Compound  Space group  System  Method  Remark  Result
Au5Ta  Amm2  -  BEEF-vdW  -  DOS near EF (about ±0.2 eV) 0.446 states/eV per atom
RuTlTeO6  P312  -  HSE06  -  DOS near EF (about ±0.2 eV) 0.052 states/eV per atom; electron spin polarization in an energy window around EF -46.56 %; maximum site-projected spin moment 1.163 Bohr magnetons
AlB2-type HfB2  P6/mmm  (10-11) surface, d_slab = 10.6 Å  r²SCAN+SOC  -  DOS near EF (about ±0.2 eV) 0.234 states/eV per atom
Au3Sn2Sb  C2/c  (001) surface, 9.5 Å film  r²SCAN+D3(BJ)-ATM  doubtful  DOS near EF (about ±0.2 eV) 0.358 states/eV per atom